Computed values

crystal	symmetry	case	functional	remark	surface energy [J/m2]
As3 Ge4 Ir1	P1	(001) face	r2SCAN+rVV10	may be polar	1.2
Be8 Bi1 Ge8 P15	P1	(100) face	r2SCAN meta-GGA	may be polar	1.0
Re4 Si6 W3 Zr5	Amm2	(231) face	r2SCAN meta-GGA	-	2.5
F1 O2 V1	P2<sub>1</sub>2<sub>1</sub>2<sub>1</sub>	(110) face	r2SCAN+rVV10	-	0.4
Zn24Be3S26	Cm	(010) surface	r2SCAN meta-GGA	-	0.5
Cu5 La6 Sb8	P222<sub>1</sub>	(011) face	r2SCAN meta-GGA	-	1.0
Ba1 Sc1 Si1	P4/nmm	(001) face	r2SCAN+rVV10	-	0.4
PtTa7Nb7WO40	Cm	(010) surface	r2SCAN meta-GGA	-	1.2